* rhombohedral Hf$_5$Ga$_2$N$_3$ in R-3m: r2SCAN meta-GGA D$_{calc}$ 12.30 g/cc, average nearest-neighbor distance 2.365 angstrom, lattice parameter a 3.180 angstrom, lattice parameter c 49.67 angstrom, ⟨d⟩ from the Ga site to its 12 NNs 3.023 angstrom